When interstitial H in amorphous InGaZnO4 (cooled at 3 K/ps) (168-atom sample no. 3) is calculated with DD-PBE0 (remark: a learned potential made the glass; not checked against measurements), the level depth EC − ε(+1/-1) with each charge at its own most stable site (charge -1 limited to the hydride form) is -0.50 eV and the (+1/-1) charge transition level below the conduction band minimum, between the most stable site of each charge state is -0.15 eV.